DFT results

Calculations on Y2Re4Si2BC (C2/m) with DFT-PBEsol yield a formation enthalpy of -0.48 eV/atom. Calculations on a neutral Ba vacancy in Ba2SnTiO6 (Amm2) (30-atom cell, from the pure elements) with MACE-MPA-0+D3(BJ) (machine-learned potential) yield an energy of formation of 8.93 eV. With DFT-PBEsol, we obtain for InGaCdO4 (R3m) a lattice parameter along the a axis of 3.383 Å, a lattice constant c of 27.11 Å, a density ρ of 6.692 g/cm3, a mean distance to the closest neighbouring atom of 2.040 Å and an average bond length from Cd to its 4 closest atoms of 2.160 Å. Calculations on a (110) film of InSb (about 9 Å thick, with N for the outermost Sb) with DFT-PBEsol yield an electron work function of 4.68 eV. With DFT (LDA), we obtain for the (100) surface of rutile GeO2 (P42/mnm) (8.8 Å film) an electron affinity χ of 6.44 eV. With vdW-DF2, we obtain for substitutional Ti on the Sc site (site 1 of 2) in Sc2PbSnO6 (R3) (1 in 6) a net spin magnetization integrated over the cell of 1 Bohr magnetons and a maximum local spin moment of 0.341 Bohr magnetons. Calculations on ordered GeS0.5Te0.5 (Cm) with DFT-PBE yield a V/N of 24.8 Å^3/atom. Calculations on an α-NaS(10-10) slab (17.5 Å film) with PBE+D3(BJ) yield an ionization potential of 3.72 eV. With PET-MAD-S 1.6 (machine-learned potential), we obtain for the (110) surface of ScAu2In (Fm-3m) (7.1 Å film) a surface formation energy of 1.04 J/m2. With PET-MAD-S 1.6+D3(BJ) (machine-learned potential), we obtain for ordered Cd0.5Zn0.5S (R3m) a V/N of 22.0 Å^3/atom. Calculations on SnTiSiO6 (P1) with MACE-MPA-0 (machine-learned potential) yield a V/N of 16.8 Å^3/atom. Calculations on a Ni5CuAl6(010) slab (Cmmm) (6.1 Å film) with DFT-PBEsol yield a mean distance to the closest neighbouring atom of 2.443 Å, a film thickness t from the outermost nuclear positions of 4.290 Å and a minimum distance between any two atoms of 2.383 Å. Calculations on a two-dimensional crystal of BP (P-6m2) (1 layer) with rev-vdW-DF2 yield an electron affinity χ of 4.33 eV. Calculations on W3ZrGeSi4 (Cm) with MACE-MPA-0 (machine-learned potential) yield a V/N of 15.0 Å^3/atom. With PET-MAD-S 1.6 (machine-learned potential), we obtain for a B27 TiSi(100) slab (6.5 Å film) a surface formation energy of 2.68 J/m2. Calculations on Ir substituting for Rh in Ru5Rh2 (C2/m) (1 in 10) with DFT-r2SCAN yield a density of electronic states g(E) within roughly 0.4 eV on either side of the Fermi level of 1.021 states/eV per atom.